DFT results

## OH-terminated m-HfO2(001) (7.6 bridging OH nm⁻²), surface O atom (bonded to 2 Hf; accepting an H bond from N; 0.6 Å below the adsorbate-free surface's top heavy atom) beside reacted Zr(NMe2)4 (turned into C8H26N4Zr (with H2 from the slab, on O)), coverage 0.95 per nm²
r²SCAN ΔSCF on r²SCAN+rVV10 geometries results
remark: its lab check passed, but had no case like this; other products may be lower
O 1s binding energy (referenced to the vacuum level of the adsorbate-free surface, calibrated to one measured line): 534.52 eV
O 1s CLS relative to the substrate component: -0.78 eV
O 1s initial-state shift vs. the substrate line: -0.69 eV
final-state contribution to the O 1s core-level shift relative to the substrate peak: -0.09 eV